Formula & Case & Functional & Remark & Fluorine–tungsten bond length [Å] & Hydrogen-bond distance to the H of the donor O–H group [Å] & Vertical position with respect to the top non-H surface atom prior to adsorption [Å] \\
\hline
hydroxylated α-quartz SiO2(10-10) with 7.6 vicinal silanol groups per nm² & F atom (in F5W; bonded to W; accepting an H bond from O; one of 5 alike) of the adsorbed product of the step O-H* + WF6 → O-WF5* + HF, adsorbate coverage of 0.76 per nm² & r2SCAN+rVV10 & the product may have lower forms & 1.88 & 1.92 & 1.5 \\